Computed values

We ran transition-state theory on rev-vdW-DF2//r²SCAN+rVV10 on tricarbonyl(trimethylenemethane)ruthenium adsorbed on W(110), with half a layer of O in threefold hollows (2×1) (1.13 nm² cell, gas at 10 Pa) (remark: not checked against measurements; a bond of the adsorbed molecule is much longer than in the gas; a lower, reacted state exists) and found that its log10 of the equilibrium site occupancy (fraction of sites) by the intact molecule at 250 °C, neglecting reactions is -8.3. We ran transition-state theory on ωB97M-V//r²SCAN+rVV10 on (dimethylamino)dimethyl(3,3,3-trifluoropropyl)silane adsorbed on amorphous HfO<sub>2</sub> with 6.7 OH/nm² (surface cell area 1.19 nm², p = 10 Pa) (remark: not checked against measurements; one patch of a glass that a learned potential made) and found that its log10 of the equilibrium site occupancy (fraction of sites) by the intact molecule at 250 °C, neglecting reactions is -2.7. When MoF6 adsorbed on a full inhibitor layer of butanal (bound by butanal → C4H7O* + ½ H2; 5.9 per nm²), less one molecule per cell, on clean (110) surface of molybdenum (surface cell area 1.54 nm², p = 10 Pa) is calculated with transition-state theory on r²SCAN+rVV10 (remark: not checked against measurements; it binds more strongly between the inhibitors; the adsorbed precursor is ionized, so this holds only at about one per cell; with estimated vibrations), the log10 of the equilibrium site occupancy (fraction of sites) by the intact molecule at 400 °C, neglecting reactions is -0.1. We ran transition-state theory on r²SCAN+rVV10 on (1,3-cyclohexadiene)(methylcyclopentadienyl)iridium adsorbed on a full inhibitor layer of aniline (bound by aniline → C6H6N* + ½ H2; 5.4 per nm²), less one molecule per cell, on clean (111) surface of copper (surface cell area 1.48 nm², p = 10 Pa) (remark: not checked against measurements; with estimated vibrations) and found that its log10 of the equilibrium site occupancy (fraction of sites) by the intact molecule at 250 °C, neglecting reactions is -9.2.